Computed values

r²SCAN run on delta-TiH2 (Fm-3m), (111) surface finished: work function φ = 4.03 eV
r²SCAN run on VW2Si6 (#139), (103) slab finished: work function φ = 5.07 eV
r²SCAN run on PdTl (#194), (11-20) slab finished: work function φ = 3.79 eV
r²SCAN run on MoPt2 (#71), (101) slab finished: work function φ = 5.24 eV
r2SCAN+rVV10 run on NdHf3S6 (#63), (310) slab finished: work function φ = 4.14 eV
r²SCAN run on ScMgB4 (#191), (0001) slab finished: work function φ = 3.43 eV
LDA run on Sc2WOs3 (#194), (10-11) slab finished: work function φ = 3.75 eV
r²SCAN run on CsZn2As2 (#139), (211) slab finished: work function φ = 3.96 eV